DFT results

WC predicts that LiTlRuH₆ (P312) has a reciprocal of the direction-averaged inverse hole effective mass of 0.459 m_0.
r2SCAN meta-GGA predicts that Al₅P₃AsSb (R3m) has a reciprocal of the direction-averaged inverse hole effective mass of 0.294 m_0.